Calculated properties

Experiment gives MgFe2O4 (spinel, Fd-3m) a saturation moment per atom of 0.157 μB (extrapolated to 0 K). PBE gives inverse spinel MgFe2O4 in Imma a total magnetic moment per atom of 0.01 Bohr magnetons per atom.